DFT results

| compound | symmetry | system | method | remark | result |
|---|---|---|---|---|---|
| single Mg adatom at a type-A step edge (square microfacet) of Hf(0001) | - | - | RPBE | the slab's magnetism may be an artefact | relative energy of the lower-edge step site (terrace = 0) -0.326 eV |
| pristine surface of amorphous Al$_{2}$O$_{3}$ | - | C atom (bonded to 3 H and Al, and to Al of the surface) of intact adsorbed AlMe3, adsorbate coverage of 0.90 per nm² | r²SCAN ΔSCF on r²SCAN+rVV10 geometries | its lab check passed, but had no case like this; one small patch, and a learned potential made the glass; at best metastable, as a reacted form is lower | E$_{B}$(C 1s) (adsorbate-free surface E$_{vac}$ = 0, calibrated to one experimental line) 289.93 eV |
| hydroxylated ($\bar{1}$11) surface of monoclinic ZrO$_{2}$ with 4.5 bridging OH groups per nm² | - | C atom (bonded to 3 H and C) of intact adsorbed Si(nPr)(OMe)3, adsorbate coverage of 0.75 per nm² | PBEsol ΔSCF on r²SCAN+rVV10 geometries | its lab check passed, but had no case like this; a bond of the surface opens | E$_{B}$(C 1s) (adsorbate-free surface E$_{vac}$ = 0, calibrated to one experimental line) 290.31 eV |
| surface reaction CH$_{3}$CH(CH$_{3}$)OH(ad) → CH$_{3}$C(CH$_{3}$)OH(ad) + H(ad) on ethylbenzene-modified Mo(110) (1.7 molecules nm⁻²) | - | 1.75 nm² cell, PhEt: ethylbenzene | rev-vdW-DF2 | the search may have missed a lower arrangement of the layer | C–H distance in the transition state, breaking bond 1.50 angstrom; transition-state imaginary-mode wavenumber with immobile slab atoms, sign dropped 1033 cm^-1; net atomic Bader charges summed over the adsorbate in the transition state -0.41 e; E$_{ZPE}$(TS) − E$_{ZPE}$(IS) -0.20 eV |
| exit-channel complex of the gas-phase Ta(CH$_{3}$)$_{2}$I$_{3}$ + Al(CH$_{3}$)$_{3}$ → Ta(CH$_{3}$)$_{3}$I$_{2}$ + Al(CH$_{3}$)$_{2}$I ligand exchange | - | in the singlet electronic state | PBE0-D3(BJ)//ωB97X-D3(BJ) | not checked against measurements | enthalpy at 298 K with respect to the infinitely separated reactants -72.1 kJ/mol |
| reaction Ti(CH3)2Cp2* → Ti(CH3)2(Cp)* + (Cp)* on Si-terminated C54-TiSi2(111) precovered with 8.8 Si per nm² | - | lateral cell area: 1.82 nm² | RPBE//rev-vdW-DF2 | a pose with a barely broken bond is lower; an adsorbed state may be short-lived; the search may have missed a lower arrangement of the layer; the reactant is unbound in this method, so this means little | forward activation barrier from the adsorbed reactant 1.52 eV |
| wurtzite ZnO | P63mc | Cu on Zn's site next to Mg on Zn's site, charge +1, spin 1, about C1 symmetry, nucleus: O with 1 Cu at 1.89 Å and 3 Zn at 1.99 to 2.04 Å, 1.89 Å from the atom with the most spin | PBEsol on HSE06 geometries | - | isotropic hyperfine interaction with the oxygen-17 nucleus -6.33 MHz; uniaxial hyperfine constant b of the oxygen-17 nucleus (A∥ = a + 2b) -6.84 MHz; nuclear quadrupole coupling constant of ¹⁷O -1.36 MHz; integrated spin magnetization in the atom's Voronoi volume 0.148 electrons |
| fluorinated m-HfO$_{2}$($\bar{1}$11) with 18.3 F/nm² | - | reaction HfBr4* → Hf vacancy + HfBr4(g) at a top Hf atom (originally bonded to 6 F; already out on the surface, 6.3 Å from its lattice site), rebuilt surface structure, A$_{cell}$ = 1.31 nm² | RPBE//r²SCAN+rVV10 | not checked against measurements; a state may be metastable; the surface has many rebuilt forms, and lower ones may exist; the surface is metastable, as it has a lower form | energy change on desorption of the etch product 0.42 eV |
| NH$_{2}$/OH/NH-terminated a-Si$_{2}$N$_{2}$O (1.7, 3.4 and 3.4 groups/nm², respectively) | - | etch step (*N)(*O)2Si(OH) + H2O(g) + H2O(g) → (*N)(*O)Si(OH)2 + *OH + H2O(g) (H2O breaking the Si-O back bond, with a second H2O as the proton's relay), at the silicon atom originally bound to oxygen at 1.62, 1.63 and 1.63 Å and to nitrogen at 1.71 Å, with the 1.63 Å bond being cleaved, 1.18 nm² slab model | HSE06-D3(BJ)//r²SCAN+rVV10 | one patch of a glass that a learned potential made; one site of one small amorphous model; the surface is metastable, as it has a lower form | calculated band gap of the thin slab before the reaction step, including surface states 5.24 eV; highest occupied level of the slab relative to the vacuum level before reaction -6.43 eV; lowest unoccupied level of the slab relative to the vacuum level before reaction -1.19 eV |
| w-aluminium nitride | - | interstitial boron atom (B$_{\mathrm{i}}$), in the q = +3 charge state | r²SCAN + T-matrix | not checked against measurements; the defect's scattering is probably a little low; a charged defect's resonance can depend on the cell's size | lowest frequency of resonant phonon scattering, identified from phase shifts, sharp or broad 5.4 THz |
| amorphous In-Ga-Zn oxide (In:Ga:Zn = 3:1:2) | - | O atom (neighbours Zn at 1.95 Å (which has 4 O), In at 2.05 Å (5 O), In at 2.06 Å (6 O)), defect-free, quenched sample 7, 1 eV broadening, energy scale calibrated to ZnO's measured peak | r²SCAN with half a core hole | not checked against measurements; a learned potential made the glass | peak absorption cross section at the oxygen K edge (1st peak out of 3) 0.99 Mb; O K-edge absorption cross section at the 2nd of 3 peaks 1.03 Mb; O K-edge XAS peak height (absolute cross section, 3rd of 3 peaks) 0.41 Mb |
| amorphous indium gallium zinc oxide with an atomic ratio of In:Ga:Zn = 2:3:1 | - | In atom (with a share of the trapped electrons; neighbours O at 2.13, 2.13, 2.18 and 2.54 Å; nearest metal Ga at 2.62 Å; 1.84 Å from the defect) at an O vacancy holding one H (charge -1; as H on metal; the missing O was bonded to 1 In and 2 Ga; nearest metals Ga at 1.7 Å, In at 1.8 Å, Ga at 2.1 Å, Ga at 3.0 Å and Ga at 3.5 Å) | r²SCAN ΔSCF | not checked against measurements; a learned potential made the glass; the structure isn't a minimum in HSE06; metals trap two of the electrons, and in HSE06 such forms are almost never as stable as charge +1; includes a lasting rearrangement of the glass; without the cell's charged background, about 0.2 eV higher per unit of positive charge | In 3d core-level shift (CLS) from the mean In binding energy in the pristine film -0.42 eV |
| amorphous HfO2 with 6.7 F per nm² | - | F atom (bonded to H, and to Hf of the surface; donating an H bond to F) of intact adsorbed HF, coverage 0.84 per nm² | r²SCAN on r²SCAN+rVV10 geometries | one small patch, and a learned potential made the glass; the surface is metastable, as it has a lower form; at best metastable, as a reacted form is lower; a bond of the surface opens | ground-state q$_{Bader}$(F) -0.77 e; Bader charge of F with the core hole (hole charge included) 0.01 e; increase in the adsorbate's Bader electron population with the core hole (an overestimate of the charge transfer) 0.19 |
| dissociation of adsorbed CH$_{3}$Cl into adsorbed CH$_{3}$ and Cl on the Hf/N-terminated HfN(100) surface | - | - | RPBE//rev-vdW-DF2 | - | forward activation barrier from the adsorbed reactant 0.11 eV; E$_{TS}$ − E(gas-phase reactant) 0.12 eV |
| β-Si3N4 | P63/m | interstitial Pt, neutral | PBEsol (partly with r²SCAN force constants) + T-matrix | not checked against measurements; the change in the bonds probably reaches beyond the atoms calculated; this method makes the pure crystal's conductivity far too high | lowest frequency of resonant phonon scattering, identified from phase shifts, sharp or broad 1.5 THz |
| SiH$_{4}$(ads) → SiH$_{3}$(ads) + H(ads) on MoSi$_{2}$(112) (tetragonal, Si termination, F precoverage 9.7 nm⁻²) | - | lateral cell area: 1.24 nm² | RPBE//rev-vdW-DF2 | the barrier may be too high, as the path starts above the reactants' lowest state; the surface itself rearranges; the layer rearranges into a higher form than its reference, and a lower one may exist; may include a further rebuilding of the surface | E$_{TS}$ − E(gas-phase reactant) 1.48 eV; transition-state energy relative to that on the clean surface, both referenced to the gas phase 0.78 eV |